formula	space group	functional	spin polarization P of the electric current (P < 0 for minority spin) [%]	min. plasma freq. over all directions [eV]	largest principal value of the plasma frequency tensor [eV]	resistivity–MFP product [10⁻¹⁶ Ω m²]	best-axis ρλ product [10⁻¹⁶ Ω m²]	resistivity scaling figure of merit ρ0 × λ (worst axis) [10⁻¹⁶ Ω m²]
Nb₄NiSi	No. 124	r²SCAN	0.0	2.22	3.38	16.5	10.7	22.5
orthorhombic PtSi	Pnma	r²SCAN	0.0	4.58	4.99	17.1	15.4	19.2
SmPt2Si2	P4/nmm	r²SCAN	0.0	3.44	5.42	12.8	10.4	23.6